Simulation summary

crystal & system & functional & remark & result \\
\hline
one H-for-Si substitution 2.5 Å deep in tetragonal MoSi2(112) with Si termination & H displaced to one side of the vacant site, energy includes forming the vacancy & BEEF-vdW on rescaled rev-vdW-DF2 geometries & the same calculation in rev-vdW-DF2 missed its lab check on pure metals; metastable, as a structure with a displaced host atom lies lower & E_f(H_Si) with μ_H = ½ E(H2, g) and μ_Si from bulk Si 1.95 eV; ΔE_seg (this site minus the equivalent site at 4.4 Å depth) -0.68 eV \\
substitutional Ga at the Ti site 3.1 Å below the Si/Ti-terminated TiSi(210) surface & unit-cell axes b < c < a, Ga not retained on the lattice site & RPBE on rescaled rev-vdW-DF2 geometries & the same calculation in rev-vdW-DF2 missed its lab check on pure metals & formation energy of substitutional Ga at the Ti site relative to GaH3(g) − 3/2 H2(g) and Ti(s) 1.84 eV; ΔE_seg (this site minus the equivalent site at 5.1 Å depth) -0.46 eV \\
Zr in place of one Ta atom in the top plane of the Ta(110) surface & - & r²SCAN+rVV10 on rescaled rev-vdW-DF2 geometries & the same calculation in rev-vdW-DF2 missed its lab check on pure metals & reaction energy ΔE for host + Zr(s) → Zr-substituted host + Ta(s) -0.44 eV; ΔE_seg (this site minus the equivalent site at 4.6 Å depth) -1.00 eV \\
substitutional Sc at a site 2.3 Å below the Pt(111) surface & - & rev-vdW-DF2 & this method missed its lab check on pure metals & reaction energy ΔE for host + Sc(s) → Sc-substituted host + Pt(s) -4.66 eV; ΔE_seg (this site minus the equivalent site at 4.6 Å depth) -0.38 eV \\
Ru in place of one Si atom 4.6 Å below the Si/Ti-terminated C54-TiSi2(131) surface & axes a < b < c & RPBE on rescaled rev-vdW-DF2 geometries & the same calculation in rev-vdW-DF2 missed its lab check on pure metals & reaction energy ΔE for host + Ru(s) → Ru-substituted host + Si(s) 1.31 eV \\
Sc_Ni in NiSi(111) (Ni/Si-terminated, site depth 4.0 Å) & b < a < c setting & rev-vdW-DF2 & this method missed its lab check on pure metals; metastable, as a structure with a displaced host atom lies lower & energy to replace one nickel atom with scandium, using solid scandium and ferromagnetic solid nickel as reservoirs 1.72 eV \\
Mg_Al in NiAl(100) (Al termination, depth 2.9 Å) & - & RPBE on rescaled rev-vdW-DF2 geometries & the same calculation in rev-vdW-DF2 missed its lab check on pure metals; the clean slab may be magnetic & reaction energy ΔE for host + Mg(s) → Mg-substituted host + Al(s) 0.69 eV \\
Si in place of one Ni atom 3.4 Å below the ferromagnetic Ni(100) surface & - & RPBE on rescaled rev-vdW-DF2 geometries & the same calculation in rev-vdW-DF2 missed its lab check on pure metals & energy to replace one nickel atom with silicon, using solid silicon and ferromagnetic solid nickel as reservoirs -1.47 eV; ΔE_seg (this site minus the equivalent site at 5.2 Å depth) 0.03 eV \\
Mg_Si defect 2.1 Å beneath the Sc-terminated (010) surface of ScSi & axes c < a < b & r²SCAN+rVV10 on rescaled rev-vdW-DF2 geometries & the same calculation in rev-vdW-DF2 missed its lab check on pure metals & reaction energy ΔE for host + Mg(s) → Mg-substituted host + Si(s) 2.27 eV; ΔE_seg (this site minus the equivalent site at 5.4 Å depth) -0.21 eV \\